the reaction Ru(CH2CHCHCH2)(PhEt)* → Ru(CH2CHCHCH2)* + PhEt* on Ru(10-15) precovered with 1.2 PhEt per nm², 1.69 nm² cell, PhEt: ethylbenzene
functional: r2SCAN+rVV10//rev-vdW-DF2
remark: the same calculation in rev-vdW-DF2 missed its lab check on clean surfaces' barriers; an adsorbate's ring lies on the surface, and has nearly left its metal; the barrier may be too high, as the path starts above the reactants' lowest state; the saddle has no imaginary mode on a rigid slab
E$_{a}$ from the adsorbed reactant: 1.08 eV

gaseous C2F5I, name: pentafluoroiodoethane
functional: G0W0@ωB97X-D3(BJ)//ωB97X-D3(BJ)
ionisation energy of occupied level 7, counted from the highest, degenerate levels grouped: 17.6 eV
ionisation energy of occupied level 8, counted from the highest, degenerate levels grouped: 18.6 eV
ionisation energy of occupied level 9, counted from the highest, degenerate levels grouped: 20.0 eV

H abstraction from CH$_{3}$CH(CH$_{3}$)OH* to give CH$_{3}$CH(CH$_{3}$)O* and H* on Mo(110) bearing 1.7 PhEt per nm², 1.75 nm² cell, PhEt: ethylbenzene
functional: optB88-vdW//rev-vdW-DF2
remark: the same calculation in rev-vdW-DF2 missed its lab check on clean surfaces' barriers; the search may have missed a lower arrangement of the layer; any barrier to entering the layer is left out
transition-state level on the energy profile, with the gas-phase reactant as zero: -0.65 eV

atomic fluorine on the silicon-terminated (112) face of tetragonal WSi$_{2}$ precovered with oxygen at 12.1 atoms/nm², A = 1.24 nm²
functional: r2SCAN+rVV10//rev-vdW-DF2
remark: the same calculation in rev-vdW-DF2 missed its lab check on clean surfaces; the surface itself rearranges; the layer rearranges into a higher form than its reference, and a lower one may exist; may include a further rebuilding of the surface
adsorption energy, with more negative values meaning stronger binding: -5.71 eV
ΔE$_{ads}$ relative to the clean surface (positive = weaker adsorption): -0.10 eV

hafnium nitride (Fm$\bar{3}$m, no. 225), randomly distributed F_N substitutional defects, defect-to-lattice-site ratio 2.9:100, corresponding to 6% of the nitrogen positions
functional: r2SCAN on PBEsol geometries
approximate percentage of the projected density of states at E$_{F}$ on Hf atoms: 84 %
approximate percentage of the projected density of states at E$_{F}$ on N atoms: 15 %
approximate percentage of the projected density of states at E$_{F}$ on F atoms: 1 %

hydroxylated α-cristobalite SiO$_{2}$(101) (single silanols, 4.9 OH/nm²), surface O atom (bonded to H and Si, and to Ga of the adsorbate; donating an H bond to O; 0.1 Å below the adsorbate-free surface's top heavy atom) beside intact adsorbed GaBr3, adsorbate coverage of 0.61 per nm²
functional: r2SCAN on r2SCAN+rVV10 geometries
Bader charge on O in the ground state: -1.48 e
Q$_{Bader}$ of O (final state, incl. core-hole charge): -1.06 e

interstitial O near the interface of amorphous ZrO2 on amorphous SiO2, 0.6 Å into the amorphous ZrO2 from interface 1, bonded to 2 O at charge +2, bonded to 2 Si + 1 Zr at charge -2
functional: r²SCAN
remark: one site in one model; one charge is only metastable; the defect moves or rebonds away from this site; its depth differs with its charge; the same calculation in HSE06 missed its lab check
ε(+2/+1) − E$_{VBM}$, a-ZrO$_{2}$: -0.75 eV

InGaZnO$_{4}$ (amorphous, quench rate = 3 K/ps), O atom (of those within 4 Å) whose 1s level changes most at an O vacancy (charge +2)
functional: r2SCAN ΔSCF
remark: not checked against measurements; a learned potential made the glass; some sites aren't minima in HSE06; some sites include a lasting rearrangement of the glass
1σ spread of the O 1s core-level binding-energy shift over 38 sites: 0.38 eV

borophosphosilicate glass with a 3:2:14 molar ratio of boron to phosphorus to silicon (model composition Si$_{28}$B$_{6}$P$_{4}$O$_{75}$), one HF molecule, at one cell's bottleneck, in a ring of 7 Si, 1 B, 3 P and 11 O atoms, centred 2.33 Å from the nearest atom of the undisturbed glass, closest contact H to O 1.65 Å
functional: rev-vdW-DF2 on r2SCAN+rVV10 geometries
remark: not checked against measurements; the glass is a bond-switching model; for the intact gas, which may also react with the glass
permeation activation energy E$_{P}$ (maximum along the most favorable pathway through the glass, measured from the free gas): -0.05 eV
diffusion energy barrier ΔE$_{diff}$ (top of the easiest pathway through the glass, with the lowest-energy site as zero): 0.73 eV

germanium, Va$_{\mathrm{Ge}}$–O$_{\mathrm{i}}$ pair, total spin moment of 0 μB in the 0 charge state and 1 μB in the -1 charge state
functional: DD-r2SCAN
remark: such barriers missed their lab check, and real ones can be far lower
Marcus-theory energy barrier to electron capture, initial charge 0: 0.39 eV
E$_{b}$ (Marcus), hole capture, q = -1: 0.07 eV

β-Si$_{3}$N$_{4}$(0001) surface terminated with 6.0 NH$_{2}$ and 6.0 NH per nm², band of the symmetric N-H stretch of hydrogen-bonded NH2 bonded to Hf and Si (one mode per cell) at the reacting site after the step N-H* + HfCl4 → N-HfCl3* + HCl, simulation cell of 1.5 nm²
functional: r2SCAN+rVV10
remark: the product may have lower forms
mean internuclear distance r of the bonds taking part in the stretch: 1.021 angstrom
longitudinal interatomic force constant (Cartesian IFC) of the bond: 38.2 eV/Å²
H···Cl H-bond distance: 2.29 angstrom

bulk ZnSe (F-43m) in which 3.12% of the selenium sites are occupied by antimony (impurity density 6.9×10²⁰ cm⁻³), neutral dopant in a -43m configuration, repeated periodically, cell clamped at the dopant-free r2SCAN lattice, SO coupling ignored
functional: LAK on r2SCAN geometries
remark: not checked against measurements; another form is close in energy, and other methods may prefer it; its carriers are neither clearly free nor bound; the valence band edge is ill-defined
theoretical mean height above the valence band edge of the majority-spin impurity band in the forbidden gap: 0.22 eV
theoretical lower edge of the majority-spin in-gap impurity band relative to the VBM: 0.11 eV
theoretical in-gap impurity band (IB) upper edge for majority spin (VBM = 0): 0.33 eV
occupied fraction of the impurity-derived majority-spin gap states: 100 %
in-gap IB weight on Sb (majority spin, ↑): 33 %
proportion of the impurity-induced majority-spin gap states on the antimony atom's nearest neighbours: 15 %

zirconium diboride (P6/mmm, no. 191), point defect Ca$_{\mathrm{Zr}}$
functional: PBEsol on r2SCAN geometries
remark: not checked against measurements; may not be converged with the cell's size
dissolution energy of Ca with elemental bulk Ca and Zr as reference states: 2.68 eV

aluminum arsenide, point defect Sn$_{\mathrm{Al}}$, charge +1, atom: Al with 4 As at 2.45 to 2.47 Å, 4.1 Å from the defect
functional: PBEsol ΔSCF on r2SCAN geometries
remark: such values missed their lab check, which had only other elements; one k-point can split like atoms by about 0.3 eV
Al 2p core-level shift relative to the perfect crystal: 0.30 eV

In$_{2}$O$_{3}$ with an amorphous structure, O atom (bonded to 3 In; 3.11 Å from the defect) at an O vacancy with one H 2.8 Å away (charge -1; as H on metal; the missing O was bonded to 4 In; the metals nearest to the vacant site are In at 1.8 Å, In at 2.1 Å, In at 2.1 Å, In at 2.6 Å and In at 3.7 Å)
functional: r²SCAN
remark: such values missed their lab check; a learned potential made the glass; it may ionize in a larger cell; metals trap two of the electrons, and in HSE06 such forms are almost never as stable as charge +1
¹⁷O quadrupole coupling constant (C_Q): 5.94 MHz
EFG asymmetry parameter η: 0.16

Ti-site co-substituted α-PbO$_{2}$-type TiO$_{2}$ (1 Sc + 1 V, 16-f.u. cell), stress-free, lowest-energy arrangement identified
functional: HSE06 on r2SCAN+rVV10 geometries
remark: the same calculation in r2SCAN+rVV10 missed its lab check; these methods wrongly put other TiO2 phases below rutile; the α-PbO2-type cell's phonons weren't tested
total energy with respect to the rutile phase: -12.2 meV per formula unit